Relaxed structures from a DFT study of these cases:
- B on Si's site with added H near the interface of HfO2 on Si(001)
- B on Si's site near the interface of HfO2 on Si(001)

They can include metastable forms and reference structures, such as a clean host or a free molecule. Learned potentials proposed many of the starting structures, and made any amorphous part.

A periodic cell (BH5Hf39O90Si103), relaxed in r2SCAN:
238
Lattice="10.8885 0 0 0 10.8885 0 -0.3885 -0.5417 31.6355" pbc="T T T"
O 1.333 9.331 0.158
O 1.203 4.135 0.263
Si 7.639 8.365 0.376
Si 0.167 10.465 0.409
Si 5.359 10.697 0.426
Si 2.414 3.056 0.537
Si 7.452 3.159 0.735
Si 5.836 4.955 0.722
Si 10.877 5.17 0.653
Si 2.396 8.202 0.689
Si 1.247 1.296 1.683
Si 9.33 9.456 1.692
Si 6.543 1.315 1.842
Si 9.315 4.002 1.926
Si 3.983 4.083 1.927
Si 6.705 6.775 1.895
Si 3.935 9.48 1.882
Si 1.149 6.725 1.972
Si 8.02 -0.044 3.114
Si 2.561 -0.005 3.183
Si 10.737 2.581 3.153
Si 5.292 8.102 3.233
Si 10.634 8.129 3.204
Si 5.226 2.635 3.285
Si 2.595 5.418 3.277
Si 8.061 5.449 3.297
Si 9.365 1.276 4.548
Si 1.205 3.99 4.543
Si 1.166 9.498 4.526
Si 6.677 9.49 4.537
Si 3.888 1.292 4.637
Si 6.639 4.038 4.579
Si 3.923 6.778 4.63
Si 9.394 6.779 4.662
Si 5.303 -0.068 5.931
Si 10.71 -0.065 5.935
Si 8.016 2.661 5.915
Si 10.77 5.374 5.94
Si 2.529 8.142 5.929
Si 2.54 2.668 5.97
Si 5.28 5.387 5.963
Si 8 8.141 5.958
Si 1.176 1.299 7.304
Si 6.656 1.302 7.303
Si 3.918 4.027 7.335
Si 9.381 4.021 7.279
Si 1.217 6.746 7.322
Si 6.646 6.763 7.303
Si 3.922 9.472 7.285
Si 9.366 9.474 7.333
Si 2.562 -0.058 8.639
Si 8.026 5.394 8.629
Si 8.005 -0.054 8.694
Si 5.294 2.655 8.681
Si 10.726 2.672 8.662
Si 2.57 5.394 8.709
Si 5.267 8.105 8.655
Si 10.727 8.099 8.683
Si 3.898 1.288 10.027
Si 9.382 1.321 10.035
Si 6.682 4.047 10.005
Si 9.368 6.718 10.04
Si 1.231 9.464 10.019
Si 6.613 9.457 10.035
Si 1.192 4.013 10.055
Si 3.951 6.753 10.062
Si 5.236 -0.075 11.398
Si -0.109 -0.034 11.364
Si 2.556 2.643 11.416
Si 8.048 2.716 11.382
Si 5.319 5.366 11.396
Si 10.73 5.373 11.431
Si 2.58 8.117 11.411
Si 7.958 8.053 11.374
Si 6.594 1.386 12.638
Si 9.371 9.458 12.597
Si 3.951 4.001 12.745
Si 1.214 1.294 12.83
Si 9.403 4.017 12.848
Si 1.259 6.714 12.76
Si 6.641 6.692 12.825
Si 3.895 9.467 12.837
Si 7.998 0.001 13.821
Si 10.713 8.119 13.968
Si 5.284 2.652 14.139
Si 2.635 5.33 14.147
Si -0.055 2.71 14.244
Si 8.008 5.332 14.234
Si 5.233 8.037 14.165
Si 2.587 -0.013 14.254
Si 6.683 9.561 15.174
Si 9.257 1.288 15.297
Si 9.513 6.715 15.416
Si 1.145 9.398 15.439
Si 6.586 3.975 15.621
Si 3.922 6.665 15.648
Si 3.926 1.423 15.651
Si 1.473 3.939 15.681
Si 8.137 8.288 16.433
Si 10.332 10.564 16.551
Si 5.535 -0.01 16.746
Si 0.398 5.788 16.714
Si 1.994 7.583 16.659
Si 7.696 2.251 16.787
B 3.01 2.952 16.873
Si 5.057 5.079 17.108
O 9.19 9.446 17.214
O 7.018 7.56 17.331
O 6.669 1.055 17.356
O 3.945 3.883 17.556
O 10.564 0.417 18.017
H 8.4 2.805 17.972
O 5.007 9.847 17.954
O 2.463 2.146 18.101
H 2.16 8.011 18.068
O -0.015 5.459 18.25
H 3.242 1.601 18.375
O 5.656 5.678 18.529
Hf 5.954 7.972 18.962
Hf 9.183 10.23 19.284
Hf 0.93 1.401 19.448
O 7.665 8.995 19.379
O 1.667 10.318 19.531
O 3.9 7.895 19.574
O 10.577 2.884 19.731
Hf 3.673 9.982 19.688
O 4.296 1.108 19.756
O 8.548 6.169 19.842
O 8.066 0.913 19.886
Hf 10.101 4.9 19.962
O 5.968 3.029 20.051
Hf 3.944 3.251 20.234
O 10.07 8.783 20.327
Hf 6.818 4.977 20.43
O 2.476 4.623 20.469
O 8.495 3.794 20.643
O 5.46 9.794 20.632
Hf 6.213 0.946 20.73
O 6.476 7.14 20.705
O 10.488 0.425 20.755
O 2.095 2.035 20.991
O 4.809 5.083 21.073
Hf 3.327 6.653 21.143
Hf 8.325 7.873 21.16
Hf 9.18 2.035 21.371
O 0.336 5.319 21.542
Hf 0.849 9.614 21.471
O 1.515 7.687 21.576
O 2.945 10.114 21.616
O 7.623 9.903 21.872
O 7.293 1.956 22.167
O 4.031 2.91 22.24
Hf 1.643 3.854 22.272
O 4.411 7.711 22.33
O 9.133 6.408 22.41
O -0.24 2.855 22.529
O 6.9 4.981 22.486
O 5.216 0.524 22.616
Hf 5.68 9.167 22.749
Hf 3.169 0.891 22.757
O 3.026 5.463 22.935
O 10.214 8.795 22.89
Hf 0.153 6.809 23.003
O 1.086 -0.174 23.225
Hf 5.017 4.563 23.233
O 7.391 7.99 23.235
O 9.21 0.798 23.383
O 2.013 2.309 23.655
Hf 8.613 9.78 23.711
Hf 7.833 6.043 24.014
Hf 0.189 1.52 24.078
Hf 6.775 1.519 24.084
O 0.853 5.075 24.056
O 1.642 7.761 24.348
O 5.999 3.282 24.39
O 6.653 10.387 24.406
O 3.294 -0.215 24.493
O 5.722 6.026 24.513
O 9.928 6.689 24.838
O 4.953 8.625 24.759
Hf 2.613 6.017 24.956
O 3.666 4.265 25.098
O 8.543 4.45 25.211
Hf 1.65 9.602 25.278
O 0.248 2.893 25.535
O 5.12 1.372 25.591
O 8.84 9.643 25.703
O 0.709 0.429 25.775
O 7.987 1.537 25.757
Hf 10.511 4.836 25.771
O 7.645 7.076 25.837
Hf 4.777 10.307 25.903
Hf 5.669 7.291 26.1
Hf 4.373 3.019 26.427
O 3.659 6.857 26.494
O 1.407 5.69 26.552
Hf 9.401 7.8 26.574
O 0.339 8.743 26.724
Hf 7.794 3.31 26.844
O 3.045 9.522 26.786
O 5.939 4.21 26.896
O 6.224 9.229 27.049
Hf 8.005 -0.113 27.317
O 2.5 2.718 27.349
Hf 0.474 1.851 27.358
O 9.773 3.407 27.353
O 9.886 6.02 27.512
O 4.491 0.345 27.947
O 9.817 0.522 27.866
O 7.091 1.719 28.017
Hf 2.344 6.69 28.133
O 6.119 6.755 28.111
O 8.894 8.925 28.218
O 1.431 0.244 28.542
O 7.828 4.343 28.74
O 3.678 5.302 28.686
Hf -0.072 9.747 28.697
O 4.733 2.968 28.761
Hf 3.122 9.955 28.822
Hf 5.86 4.91 28.885
Hf 10.085 4.647 29.023
O 1.636 8.488 28.997
O 0.524 2.995 29.091
O 6.931 -0.427 29.195
Hf 2.499 3.637 29.169
O 1.199 5.388 29.184
O 4.365 8.445 29.223
Hf 6.355 8.495 29.19
Hf 5.637 1.185 29.29
O 7.483 7.349 30.478
O 10.221 10.246 30.526
O 4.423 -0.042 30.644
O 2.782 2.42 30.732
O 5.369 4.855 30.801
H 7.264 2.28 30.885
O 9.776 5.111 30.922
H 2.658 6.987 31.164
O 6.083 9.003 31.561

A periodic cell (BH5Hf39O90Si103), relaxed in r2SCAN:
238
Lattice="10.8885 0 0 0 10.8885 0 -0.3885 -0.5417 31.6355" pbc="T T T"
O 1.299 9.307 0.159
O 1.179 4.115 0.276
Si 7.627 8.359 0.384
Si 0.154 10.461 0.403
Si 5.347 10.691 0.421
Si 2.404 3.052 0.536
Si 7.429 3.154 0.736
Si 5.817 4.953 0.723
Si 10.865 5.166 0.654
Si 2.375 8.19 0.686
Si 1.232 1.289 1.676
Si 9.312 9.456 1.69
Si 6.519 1.311 1.841
Si 9.291 4.001 1.918
Si 3.963 4.083 1.929
Si 6.682 6.771 1.897
Si 3.912 9.476 1.87
Si 1.131 6.718 1.977
Si 7.993 -0.05 3.11
Si 10.71 2.572 3.138
Si 2.535 -0.016 3.175
Si 5.261 8.095 3.225
Si 10.609 8.123 3.199
Si 5.198 2.628 3.284
Si 2.571 5.409 3.28
Si 8.033 5.439 3.294
Si 9.336 1.272 4.538
Si 1.169 3.98 4.531
Si 1.137 9.491 4.52
Si 6.643 9.484 4.526
Si 3.853 1.283 4.628
Si 6.608 4.032 4.575
Si 3.894 6.774 4.627
Si 9.363 6.773 4.654
Si 5.266 -0.078 5.919
Si 10.674 -0.073 5.924
Si 7.981 2.652 5.907
Si 10.733 5.361 5.927
Si 2.494 8.132 5.923
Si 7.961 8.132 5.945
Si 2.496 2.654 5.955
Si 5.246 5.38 5.958
Si 1.133 1.291 7.298
Si 6.613 1.293 7.288
Si 3.869 4.014 7.312
Si 9.342 4.014 7.269
Si 1.176 6.733 7.306
Si 6.608 6.761 7.296
Si 3.884 9.464 7.276
Si 9.324 9.467 7.315
Si 2.519 -0.069 8.626
Si 7.987 5.388 8.617
Si 5.222 8.097 8.65
Si 7.956 -0.067 8.676
Si 5.241 2.644 8.656
Si 10.674 2.66 8.656
Si 2.522 5.373 8.689
Si 10.679 8.085 8.66
Si 3.854 1.277 10.013
Si 9.316 1.311 10.021
Si 1.14 4.002 10.045
Si 6.62 4.044 9.97
Si 3.9 6.73 10.037
Si 9.325 6.715 10.03
Si 1.18 9.447 9.99
Si 6.569 9.453 10.029
Si 10.717 -0.06 11.327
Si 5.19 -0.079 11.393
Si 2.505 2.628 11.397
Si 7.954 2.707 11.35
Si 5.272 5.356 11.378
Si 10.68 5.366 11.423
Si 7.908 8.043 11.367
Si 2.521 8.085 11.372
Si 9.318 9.448 12.588
Si 6.519 1.4 12.658
Si 3.903 3.991 12.722
Si 1.148 1.263 12.779
Si 9.292 4.021 12.794
Si 1.213 6.707 12.759
Si 6.584 6.684 12.818
Si 3.847 9.416 12.782
Si 7.947 0.008 13.799
Si 10.647 8.094 13.966
Si 10.701 2.679 14.125
Si 2.622 5.327 14.131
Si 2.507 -0.103 14.163
Si 5.181 2.659 14.178
Si 7.931 5.326 14.237
Si 5.186 8.035 14.162
Si 6.634 9.58 15.149
Si 9.202 1.282 15.288
Si 9.432 6.711 15.426
Si 1.091 9.364 15.427
Si 1.312 3.919 15.503
Si 3.808 1.29 15.581
Si 6.516 3.981 15.665
Si 3.902 6.662 15.681
Si 8.098 8.344 16.426
Si 10.315 10.581 16.544
B 2.386 2.438 16.568
Si 5.481 -0.007 16.737
Si 0.333 5.752 16.679
Si 1.942 7.548 16.657
Si 7.653 2.258 16.787
Si 5.178 5.24 17.243
O 9.167 9.473 17.193
O 6.588 1.09 17.323
O 6.953 7.703 17.339
O 2.046 2.148 17.824
H 3.118 4.426 17.864
O 10.576 0.408 18.007
H 8.37 2.792 17.971
O 4.041 4.17 17.999
O 4.991 9.883 17.962
H 2.092 7.943 18.08
O 0.011 5.375 18.218
O 5.881 5.825 18.604
Hf 6.013 8.04 19.076
Hf 9.255 10.251 19.304
Hf 1.013 1.422 19.403
O 7.758 8.998 19.425
O 1.709 10.324 19.522
O 3.939 7.925 19.595
Hf 3.713 10.054 19.688
O 10.6 2.865 19.774
O 8.117 0.925 19.881
O 4.378 1.132 19.874
O 8.63 6.197 19.867
Hf 10.153 4.888 19.978
O 6.062 3.069 20.056
Hf 4.05 3.251 20.248
O 10.165 8.778 20.3
O 2.548 4.626 20.467
Hf 6.901 5.016 20.489
O 5.526 9.78 20.617
O 8.557 3.818 20.686
O 10.533 0.416 20.758
Hf 6.286 0.939 20.764
O 6.569 7.19 20.815
O 2.163 2.068 20.954
O 4.879 5.111 21.094
Hf 3.372 6.668 21.156
Hf 8.446 7.897 21.201
Hf 9.255 2.038 21.378
O 0.403 5.323 21.539
Hf 0.897 9.622 21.466
O 1.564 7.691 21.591
O 2.982 10.131 21.619
O 7.68 9.921 21.891
O 7.353 1.966 22.187
O 4.112 2.912 22.27
Hf 1.709 3.853 22.259
O 9.187 6.377 22.434
O 4.445 7.727 22.351
O -0.173 2.861 22.541
O 6.957 4.968 22.536
O 5.287 0.499 22.639
Hf 3.249 0.894 22.751
O 10.22 8.771 22.847
Hf 5.76 9.142 22.754
O 3.075 5.466 22.942
Hf 0.207 6.803 23.011
O 1.112 -0.206 23.255
Hf 5.066 4.565 23.255
O 7.478 8.006 23.284
O 9.274 0.811 23.396
O 2.075 2.298 23.639
Hf 8.669 9.799 23.734
Hf 7.889 6.049 24.041
Hf 0.253 1.522 24.082
Hf 6.827 1.527 24.1
O 0.903 5.078 24.065
O 6.045 3.288 24.437
O 1.679 7.764 24.354
O 6.721 10.396 24.43
O 3.344 -0.213 24.488
O 5.77 6.037 24.529
O 5.02 8.632 24.761
O 9.981 6.695 24.853
Hf 2.659 6.025 24.962
O 3.711 4.273 25.105
O 8.596 4.454 25.229
Hf 1.696 9.612 25.273
O 0.307 2.898 25.541
O 5.163 1.369 25.593
O 8.899 9.645 25.721
O 0.766 0.439 25.79
O 8.038 1.541 25.771
Hf 10.567 4.838 25.778
O 7.697 7.069 25.872
Hf 4.824 10.308 25.901
Hf 5.718 7.296 26.111
Hf 4.429 3.025 26.423
O 3.705 6.872 26.496
O 1.46 5.695 26.563
Hf 9.455 7.8 26.588
O 0.389 8.752 26.733
O 3.091 9.53 26.784
Hf 7.844 3.313 26.853
O 5.986 4.213 26.916
O 6.267 9.23 27.063
Hf 8.052 -0.115 27.329
O 2.555 2.719 27.35
Hf 0.523 1.856 27.362
O 9.823 3.409 27.36
O 9.943 6.022 27.525
O 4.54 0.347 27.948
O 9.862 0.528 27.871
O 7.133 1.717 28.027
Hf 2.398 6.702 28.141
O 6.159 6.754 28.121
O 8.943 8.929 28.229
O 1.475 0.252 28.555
O 3.729 5.305 28.675
Hf -0.029 9.752 28.701
O 4.777 2.968 28.779
O 7.875 4.341 28.751
Hf 3.16 9.965 28.817
Hf 5.909 4.912 28.897
Hf 10.143 4.65 29.028
O 1.675 8.497 29.009
O 0.579 3.003 29.094
O 6.97 -0.431 29.212
Hf 2.555 3.642 29.165
O 1.255 5.394 29.198
O 4.385 8.431 29.215
Hf 6.373 8.496 29.192
Hf 5.681 1.185 29.293
O 7.483 7.341 30.491
O 10.229 10.261 30.523
O 4.43 -0.049 30.634
O 2.796 2.433 30.745
O 5.368 4.858 30.805
H 7.248 2.276 30.888
O 9.791 5.124 30.919
H 2.64 6.97 31.167
O 6.076 8.998 31.57

A periodic cell (BH5Hf39O90Si103), relaxed in r2SCAN:
238
Lattice="10.8885 0 0 0 10.8885 0 -0.3885 -0.5417 31.6355" pbc="T T T"
O 1.328 9.327 0.156
O 1.201 4.133 0.264
Si 7.634 8.363 0.372
Si 0.165 10.463 0.406
Si 5.355 10.695 0.424
Si 2.412 3.055 0.54
Si 7.448 3.157 0.736
Si 5.833 4.954 0.723
Si 10.876 5.169 0.656
Si 2.392 8.2 0.69
Si 1.244 1.293 1.683
Si 9.326 9.454 1.689
Si 6.538 1.312 1.842
Si 9.312 4 1.926
Si 3.98 4.082 1.93
Si 6.702 6.774 1.895
Si 3.931 9.479 1.882
Si 1.146 6.723 1.976
Si 8.015 -0.048 3.114
Si 2.557 -0.008 3.185
Si 10.732 2.578 3.154
Si 5.288 8.099 3.233
Si 10.629 8.127 3.204
Si 5.221 2.632 3.288
Si 2.592 5.415 3.28
Si 8.057 5.446 3.298
Si 9.361 1.272 4.549
Si 1.2 3.987 4.545
Si 1.161 9.494 4.528
Si 6.673 9.486 4.538
Si 3.883 1.288 4.64
Si 6.635 4.034 4.581
Si 3.92 6.775 4.633
Si 9.39 6.775 4.663
Si 5.299 -0.073 5.933
Si 10.705 -0.069 5.938
Si 8.011 2.656 5.918
Si 10.765 5.37 5.943
Si 2.524 8.138 5.932
Si 2.534 2.665 5.973
Si 5.276 5.383 5.966
Si 7.995 8.136 5.96
Si 1.169 1.296 7.308
Si 6.65 1.296 7.307
Si 3.913 4.022 7.339
Si 9.377 4.016 7.282
Si 1.213 6.741 7.325
Si 6.642 6.758 7.306
Si 3.918 9.467 7.288
Si 9.362 9.469 7.336
Si 2.559 -0.06 8.64
Si 8.021 5.388 8.632
Si 8 -0.06 8.699
Si 5.288 2.648 8.686
Si 10.717 2.666 8.669
Si 2.565 5.388 8.713
Si 5.261 8.098 8.659
Si 10.723 8.094 8.687
Si 3.891 1.282 10.035
Si 9.372 1.315 10.045
Si 6.679 4.039 10.008
Si 9.364 6.712 10.043
Si 1.229 9.463 10.019
Si 6.607 9.451 10.039
Si 1.187 4.005 10.06
Si 3.948 6.745 10.068
Si 5.231 -0.083 11.405
Si -0.109 -0.036 11.367
Si 2.547 2.637 11.425
Si 8.034 2.708 11.396
Si 5.312 5.349 11.401
Si 10.725 5.366 11.434
Si 7.951 8.044 11.376
Si 2.581 8.118 11.41
Si 9.367 9.454 12.59
Si 6.568 1.387 12.659
Si 1.206 1.29 12.845
Si 3.943 3.99 12.758
Si 1.259 6.715 12.75
Si 6.636 6.677 12.826
Si 3.891 9.463 12.848
Si 9.399 4.008 12.855
Si 7.999 0.003 13.812
Si 10.709 8.111 13.957
Si 2.629 5.335 14.141
Si 5.237 2.624 14.181
Si 7.999 5.319 14.238
Si 5.229 8.019 14.168
Si 2.584 -0.014 14.271
Si -0.054 2.716 14.263
Si 6.712 9.529 15.151
Si 9.25 1.28 15.303
Si 9.525 6.696 15.404
Si 1.142 9.386 15.427
Si 6.573 3.954 15.623
Si 3.883 1.397 15.734
Si 1.502 3.946 15.682
Si 3.921 6.648 15.661
Si 8.174 8.277 16.419
Si 10.343 10.561 16.544
Si 5.531 -0.07 16.699
Si 0.4 5.774 16.706
Si 1.988 7.576 16.655
Si 7.67 2.223 16.791
B 2.958 2.942 17.043
Si 5.071 5.06 17.125
O 9.209 9.436 17.211
O 7.063 7.547 17.325
O 6.614 1.037 17.362
O 3.984 3.877 17.665
O 5.01 9.798 17.932
O 10.58 0.414 18.008
H 8.361 2.767 17.987
H 2.139 8.024 18.06
O 2.314 2.358 18.181
O -0.026 5.439 18.238
O 5.715 5.675 18.52
H 4.726 1.312 18.679
Hf 5.992 7.953 18.937
Hf 9.229 10.224 19.282
Hf 1.032 1.425 19.356
O 7.676 9.002 19.387
O 3.909 7.85 19.547
O 1.678 10.3 19.494
O 4.372 1.082 19.555
Hf 3.649 9.865 19.643
O 10.613 2.859 19.793
O 8.101 0.904 19.875
O 8.562 6.158 19.865
Hf 10.119 4.876 19.959
O 5.923 2.979 20.073
Hf 3.861 3.282 20.149
O 10.076 8.76 20.332
Hf 6.814 4.951 20.411
O 2.442 4.654 20.474
O 8.494 3.768 20.597
O 5.43 9.817 20.622
O 10.506 0.397 20.748
O 6.477 7.128 20.687
Hf 6.302 0.919 20.777
O 2.17 2.004 20.971
O 4.792 5.079 21.025
Hf 3.316 6.645 21.148
Hf 8.323 7.852 21.145
Hf 9.252 2.027 21.346
Hf 0.847 9.643 21.461
O 0.326 5.319 21.556
O 1.523 7.704 21.568
O 2.961 10.167 21.567
O 7.571 9.964 21.88
O 7.354 1.955 22.177
O 3.991 2.947 22.216
Hf 1.657 3.855 22.291
O 4.41 7.725 22.308
O 9.132 6.417 22.426
O -0.217 2.855 22.547
O 6.893 4.986 22.462
O 5.216 0.568 22.601
Hf 3.172 0.915 22.76
Hf 5.664 9.185 22.75
O 3.031 5.478 22.933
O 10.214 8.808 22.892
Hf 0.159 6.82 23
O 1.111 -0.172 23.228
Hf 5.012 4.558 23.202
O 7.382 8.004 23.203
O 9.242 0.779 23.39
O 2.018 2.314 23.671
Hf 8.605 9.78 23.702
Hf 7.827 6.042 24.006
Hf 0.195 1.512 24.093
Hf 6.793 1.534 24.089
O 0.865 5.077 24.058
O 1.651 7.763 24.344
O 5.998 3.287 24.358
O 6.632 10.404 24.411
O 3.319 -0.221 24.48
O 5.723 6.026 24.501
O 9.941 6.692 24.839
O 4.957 8.623 24.756
Hf 2.619 6.019 24.96
O 3.668 4.266 25.092
O 8.542 4.459 25.211
Hf 1.667 9.605 25.271
O 0.247 2.896 25.541
O 5.126 1.388 25.597
O 8.834 9.653 25.693
O 0.736 0.435 25.784
O 7.996 1.55 25.756
Hf 10.515 4.843 25.77
O 7.65 7.093 25.814
Hf 4.793 10.315 25.898
Hf 5.674 7.289 26.091
Hf 4.371 3.027 26.432
O 3.664 6.86 26.495
O 1.412 5.696 26.555
Hf 9.409 7.809 26.564
O 0.342 8.753 26.713
O 3.055 9.528 26.781
Hf 7.802 3.317 26.853
O 5.944 4.211 26.893
O 6.228 9.229 27.048
Hf 8.012 -0.112 27.319
Hf 0.481 1.859 27.364
O 2.503 2.725 27.356
O 9.78 3.421 27.357
O 9.886 6.032 27.51
O 4.5 0.349 27.946
O 9.823 0.528 27.862
O 7.101 1.72 28.02
Hf 2.354 6.697 28.136
O 6.127 6.755 28.103
O 8.903 8.934 28.209
O 1.438 0.25 28.546
O 7.831 4.347 28.744
O 3.684 5.303 28.684
Hf -0.066 9.752 28.694
O 4.741 2.97 28.763
Hf 3.127 9.961 28.816
Hf 5.863 4.913 28.887
Hf 10.094 4.66 29.026
O 1.637 8.494 28.991
O 0.528 3.004 29.096
O 6.934 -0.429 29.193
Hf 2.503 3.643 29.176
O 1.206 5.397 29.188
O 4.358 8.436 29.213
Hf 6.349 8.493 29.185
Hf 5.644 1.187 29.291
O 7.478 7.348 30.473
O 10.223 10.246 30.523
O 4.424 -0.046 30.638
O 2.784 2.422 30.735
O 5.369 4.856 30.801
H 7.256 2.276 30.885
O 9.779 5.116 30.924
H 2.654 6.984 31.165
O 6.078 9 31.558

A periodic cell (BH5Hf39O90Si103), relaxed in r2SCAN:
238
Lattice="10.8885 0 0 0 10.8885 0 -0.3885 -0.5417 31.6355" pbc="T T T"
O 1.339 9.33 0.154
O 1.2 4.13 0.258
Si 7.634 8.364 0.37
Si 0.169 10.461 0.398
Si 5.352 10.689 0.426
Si 2.418 3.059 0.529
Si 10.878 5.17 0.646
Si 7.447 3.158 0.733
Si 5.833 4.957 0.713
Si 2.396 8.2 0.696
Si 1.246 1.297 1.676
Si 9.327 9.457 1.687
Si 6.536 1.315 1.841
Si 9.311 4.006 1.922
Si 3.981 4.088 1.926
Si 6.7 6.776 1.893
Si 3.931 9.481 1.891
Si 1.143 6.724 1.976
Si 8.016 -0.042 3.115
Si 2.555 -0.001 3.188
Si 10.735 2.584 3.151
Si 5.29 8.103 3.238
Si 10.629 8.132 3.207
Si 5.221 2.638 3.288
Si 2.592 5.42 3.281
Si 8.057 5.45 3.299
Si 9.362 1.28 4.55
Si 1.2 3.993 4.549
Si 1.161 9.501 4.533
Si 6.674 9.493 4.544
Si 3.881 1.297 4.645
Si 6.635 4.04 4.585
Si 3.919 6.781 4.637
Si 9.388 6.781 4.669
Si 5.299 -0.064 5.941
Si 10.704 -0.059 5.943
Si 8.013 2.664 5.923
Si 2.525 8.146 5.939
Si 2.533 2.673 5.982
Si 5.276 5.391 5.972
Si 10.765 5.377 5.951
Si 7.995 8.145 5.969
Si 1.167 1.305 7.318
Si 6.652 1.307 7.316
Si 3.913 4.033 7.348
Si 9.376 4.024 7.293
Si 1.213 6.751 7.335
Si 6.639 6.769 7.316
Si 3.917 9.477 7.299
Si 9.361 9.481 7.345
Si 8.02 5.399 8.643
Si 2.556 -0.05 8.653
Si 8.001 -0.048 8.712
Si 5.29 2.662 8.697
Si 10.716 2.674 8.685
Si 2.567 5.4 8.727
Si 5.26 8.109 8.675
Si 10.723 8.107 8.698
Si 3.892 1.296 10.043
Si 6.676 4.056 10.025
Si 1.225 9.476 10.037
Si 9.372 1.325 10.069
Si 1.187 4.018 10.073
Si 9.363 6.726 10.053
Si 3.945 6.76 10.089
Si 6.607 9.465 10.054
Si 5.228 -0.066 11.418
Si -0.11 -0.029 11.397
Si 2.552 2.651 11.438
Si 8.032 2.727 11.415
Si 5.315 5.369 11.427
Si 10.725 5.382 11.445
Si 2.573 8.132 11.434
Si 7.954 8.06 11.392
Si 9.366 9.456 12.625
Si 6.564 1.405 12.673
Si 3.941 4.007 12.779
Si 1.25 6.724 12.778
Si 1.216 1.307 12.864
Si 9.404 4.029 12.871
Si 6.643 6.701 12.851
Si 3.888 9.482 12.864
Si 7.991 0.019 13.824
Si 10.7 8.104 14.008
Si 5.237 2.647 14.202
Si 2.623 5.347 14.169
Si 5.229 8.049 14.186
Si 2.59 0.004 14.298
Si -0.044 2.739 14.275
Si 8.014 5.343 14.265
Si 6.684 9.579 15.178
Si 9.255 1.308 15.293
Si 9.517 6.704 15.491
Si 1.141 9.4 15.452
Si 6.582 3.983 15.633
Si 1.495 3.964 15.726
Si 3.915 6.674 15.672
Si 3.884 1.428 15.765
Si 8.136 8.312 16.436
Si 10.329 10.583 16.539
Si 1.993 7.599 16.693
Si 5.542 0.011 16.753
Si 7.703 2.266 16.794
Si 0.419 5.785 16.802
B 2.976 2.949 17.066
Si 5.082 5.1 17.128
O 9.186 9.472 17.211
O 6.999 7.611 17.331
O 6.678 1.072 17.366
O 4.014 3.892 17.663
O 10.563 0.448 17.999
H 8.414 2.821 17.975
O 5.033 9.875 17.978
H 2.171 8.055 18.091
O 2.381 2.395 18.268
O 0.125 5.419 18.379
O 5.697 5.718 18.532
Hf 5.968 8.015 18.978
Hf 9.209 10.254 19.276
Hf 0.979 1.454 19.361
O 7.686 9.01 19.395
H 1.79 4.802 19.518
O 1.674 10.354 19.498
O 3.912 7.937 19.568
Hf 3.669 10.029 19.658
O 10.549 2.89 19.776
O 8.503 6.175 19.774
O 8.075 0.922 19.878
O 4.317 1.091 19.884
O 5.936 3.019 20.018
Hf 3.929 3.141 19.996
Hf 10.027 4.904 20.032
O 2.5 4.721 20.177
O 10.092 8.766 20.276
Hf 6.769 4.992 20.396
O 8.44 3.788 20.649
O 5.461 9.789 20.645
O 10.48 0.406 20.744
O 6.475 7.16 20.726
Hf 6.24 0.928 20.753
O 2.036 2.05 20.995
O 4.752 5.098 21.015
Hf 3.373 6.733 21.142
Hf 8.353 7.871 21.135
Hf 9.21 2.027 21.353
Hf 0.836 9.624 21.434
O 0.432 5.249 21.504
O 1.514 7.682 21.533
O 2.924 10.117 21.596
O 7.628 9.906 21.867
O 3.907 2.975 22.14
O 7.315 1.951 22.174
Hf 1.687 3.77 22.314
O 9.169 6.322 22.316
O 4.414 7.739 22.365
O 6.866 4.97 22.455
O 5.223 0.548 22.631
O -0.224 2.837 22.558
Hf 3.185 0.891 22.712
Hf 5.723 9.178 22.743
O 10.191 8.737 22.822
O 2.985 5.462 22.864
Hf 0.182 6.768 22.953
O 1.063 -0.224 23.237
Hf 4.978 4.555 23.161
O 7.437 7.961 23.206
O 9.219 0.774 23.38
O 2.024 2.262 23.686
Hf 8.639 9.757 23.694
O 0.859 5.037 24.044
Hf 7.835 6.011 23.974
Hf 0.179 1.48 24.088
Hf 6.792 1.504 24.086
O 5.881 3.221 24.324
O 1.635 7.745 24.305
O 6.682 10.37 24.372
O 3.313 -0.223 24.466
O 5.728 5.995 24.484
O 9.926 6.658 24.784
O 4.989 8.613 24.751
Hf 2.606 6.013 24.929
O 3.64 4.264 25.039
O 8.532 4.419 25.192
Hf 1.662 9.591 25.243
O 0.243 2.869 25.529
O 5.172 1.333 25.634
Hf 10.508 4.815 25.746
O 8.855 9.632 25.684
O 0.731 0.409 25.78
O 7.998 1.531 25.755
O 7.66 7.054 25.797
Hf 4.772 10.28 25.904
Hf 5.687 7.26 26.072
Hf 4.394 3.021 26.354
O 1.409 5.69 26.524
O 3.666 6.845 26.459
Hf 9.417 7.782 26.541
O 0.351 8.72 26.689
O 3.044 9.509 26.772
Hf 7.817 3.291 26.867
O 5.956 4.187 26.864
O 6.238 9.208 27.037
Hf 8.013 -0.134 27.311
O 2.528 2.703 27.315
Hf 0.494 1.835 27.353
O 9.794 3.402 27.352
O 9.893 6.006 27.485
O 9.827 0.507 27.851
O 4.501 0.307 27.954
O 7.117 1.697 28.028
Hf 2.363 6.687 28.104
O 6.132 6.732 28.088
O 8.911 8.904 28.189
O 1.441 0.23 28.538
O 3.697 5.29 28.648
O 4.751 2.949 28.744
O 7.832 4.329 28.735
Hf -0.066 9.728 28.68
Hf 3.123 9.939 28.822
Hf 5.863 4.888 28.872
Hf 10.125 4.646 29.012
O 1.634 8.469 28.977
O 0.555 2.987 29.077
Hf 2.534 3.62 29.138
O 6.938 -0.454 29.186
O 1.224 5.38 29.158
O 4.354 8.407 29.198
Hf 6.346 8.471 29.173
Hf 5.645 1.164 29.281
O 7.478 7.346 30.471
O 10.228 10.227 30.509
O 4.417 -0.064 30.634
O 2.794 2.429 30.725
O 5.369 4.851 30.786
H 7.259 2.273 30.884
O 9.794 5.112 30.905
H 2.662 6.983 31.173
O 6.072 8.994 31.558
